Simulation summary

At the r2SCAN meta-GGA level, triclinic Ag2 Cs1 F12 Fe3 in #1 shows a bulk modulus B of 28 GPa.